Simulation summary

TaV3C4 [Pm-3m] | DFT (r2SCAN) | softest optical mode frequency at q = 0 (negative if unstable) 190.9 cm-1
Sc2GaN3 [P-3m1], -1.5% biaxial strain in the (0001) plane | MACE-MPA-0 (machine-learned potential) | softest optical mode frequency at q = 0 (negative if unstable) 111.3 cm-1
ScZnInO4 [R3m, No. 160], uniaxial strain ε = -1.6% along [11-20] | SevenNet-l3i5+D3(BJ) (machine-learned potential) | softest optical mode frequency at q = 0 (negative if unstable) 76.19 cm-1
InScO3 [P6_3/mmc, No. 194], lattice parameters set to InAlO3 values | DFT (PBE) | softest optical mode frequency at q = 0 (negative if unstable) 66.25 cm-1 | mean electronic dielectric constant ε∞ 4.411 | long-wavelength index of refraction (isotropic average) 2.100 | signed birefringence (nε − nω) -0.015
ordered Sc0.5In0.5N [R-3m, No. 166] | DFT (PBE) | softest optical mode frequency at q = 0 (negative if unstable) 97.30 cm-1 | mean electronic dielectric constant ε∞ 9.948
Li2TaPO6 [P4/m, No. 83], at a pressure of 4 GPa | MACE-MPA-0+D3(BJ) (machine-learned potential) | softest optical mode frequency at q = 0 (negative if unstable) -493.0 cm-1
CaZn2P2 [P-3m1, No. 164], +3% biaxial (10-10) strain at constant perpendicular cell length | MACE-MPA-0+D3(BJ) (machine-learned potential) | softest optical mode frequency at q = 0 (negative if unstable) 84.86 cm-1
WZrC2 [P3m1, No. 156] | MACE-MPA-0 (machine-learned potential) | softest optical mode frequency at q = 0 (negative if unstable) 39.08 cm-1
BAlN2 [P3m1, No. 156] | DFT (PBE) | softest optical mode frequency at q = 0 (negative if unstable) 304.7 cm-1 | mean electronic dielectric constant ε∞ 4.904 | long-wavelength index of refraction (isotropic average) 2.215 | signed birefringence (nε − nω) -0.008
ordered Cd0.25Zn0.75S0.75Se0.25 [Cm, No. 8] | Stillinger-Weber (force field) | softest optical mode frequency at q = 0 (negative if unstable) 93.57 cm-1
NbO2 [R-3m] | r²SCAN+rVV10 | softest optical mode frequency at q = 0 (negative if unstable) 199.0 cm-1
Ge2Si [Imm2, No. 44], at a pressure of 2 GPa | DFT (PBEsol) | softest optical mode frequency at q = 0 (negative if unstable) 79.36 cm-1
tungsten disulfide, isolated sheet | PET-OMat-S (machine-learned potential) | softest optical mode frequency at q = 0 (negative if unstable) 287.9 cm-1
LiInBiCl [P-6m2, No. 187] | PET-MAD-S 1.6 (machine-learned potential) | softest optical mode frequency at q = 0 (negative if unstable) -192.8 cm-1
CdZnO2 [P-4m2], -1.2% biaxial strain in the (001) plane | PET-MAD-S 1.6 (machine-learned potential) | softest optical mode frequency at q = 0 (negative if unstable) 96.68 cm-1
ordered Zr0.5Ti0.5CoAs [P-4m2, No. 115] | DFT-LDA | softest optical mode frequency at q = 0 (negative if unstable) 144.4 cm-1
CsHgSb [P63/mmc] | revPBE | softest optical mode frequency at q = 0 (negative if unstable) 21.62 cm-1
TiRuIrAl [P4mm, No. 99], +2.4% isotropic strain within the (110) plane | MACE-MPA-0 (machine-learned potential) | softest optical mode frequency at q = 0 (negative if unstable) 111.1 cm-1
ordered Mg2Si0.5Ge0.5 [R-3m, No. 166], -0.8% isotropic strain within the (0001) plane | PET-MAD-S 1.6 (machine-learned potential) | softest optical mode frequency at q = 0 (negative if unstable) 116.5 cm-1
Li12Bi4SO11 [Amm2, No. 38] | MACE-MPA-0 (machine-learned potential) | softest optical mode frequency at q = 0 (negative if unstable) -110.3 cm-1
LaAlTe3 [P3m1] | r²SCAN+D3(BJ) | softest optical mode frequency at q = 0 (negative if unstable) 32.13 cm-1
Ru4Ge3Si [R3] | PET-MAD-S 1.6+D3(BJ) (machine-learned potential) | softest optical mode frequency at q = 0 (negative if unstable) 110.7 cm-1
Sc3AlN4 [P4/mmm], -2.4% uniaxial strain along [110] | DFT (PBEsol) (remark: doubtful) | softest optical mode frequency at q = 0 (negative if unstable) -199.6 cm-1
ordered In0.4Ga0.6As [I-4m2, No. 119], uniaxial strain ε = +0.75% along [110] | MACE-MPA-0 (machine-learned potential) | softest optical mode frequency at q = 0 (negative if unstable) 48.15 cm-1